With evGW0@r2SCAN, we obtain for CaGe4O9 [C2] a theoretical min. direct gap of 6.046 eV. Calculations on Gd4BiSbC4 [P4/mmm] with BEEF-vdW (remark: doubtful: it includes the strain energy of another functional's geometry) yield an enthalpy of formation of 0.27 eV/atom. Calculations on AlTi2BiO6 [I4mm] with r2SCAN meta-GGA yield a mean density of states in a window of roughly ±0.2 eV centred on EF of 0.222 states/eV per atom, a spin polarisation near the Fermi level of 79.51 % and a maximum site-projected spin moment of 0.835 Bohr magnetons. Calculations on trigonal Ge2Bi2Te5 (-2.4% biaxial strain in the (0001) plane) with DFT (PBEsol) yield a directionally averaged hole effective mass (harmonic mean) of 0.161 m_0. Calculations on CdHg3Zn4Se8 [P3m1] with MACE-MPA-0 (machine-learned potential) yield an atomic volume of 27.1 Å3/atom. With r2SCAN meta-GGA, we obtain for MgHgZn2O4 [I-42m] a theoretical min. direct gap of 0.660 eV. With DFT (PBEsol), we obtain for SrPd2SnP [I4mm] (+1.2% biaxial strain in the (001) plane) an atomic volume of 20.3 Å3/atom. Calculations on IrGe2 [C2/m] with DFT-LDA (remark: doubtful: it includes the strain energy of another functional's geometry) yield an enthalpy of formation of -0.24 eV/atom. Calculations on NaBa2Sr2B3N6 [Fmmm] with DFT (PBEsol) yield a bulk elastic modulus of 74 GPa. With r2SCAN meta-GGA, we obtain for H4Pb2CuO4Br2 [P4mm] a density of 5.703 g/cc, an average nearest-neighbor distance of 1.534 angstrom, an a of 5.941 angstrom, a c of 5.822 angstrom and an average distance from the Br site to the atoms in its nearest-neighbour shell of 2.555 angstrom. Calculations on MnB4 [Pnnm] with r2SCAN meta-GGA yield a mean density of states in a window of roughly ±0.2 eV centred on EF of 0.112 states/eV per atom, a spin polarisation near the Fermi level of -20.35 % and a maximum site-projected spin moment of 0.708 Bohr magnetons. Calculations on PbHg2MgTe4 [R3m] with HSE06 hybrid DFT yield an enthalpy of formation of -0.44 eV/atom.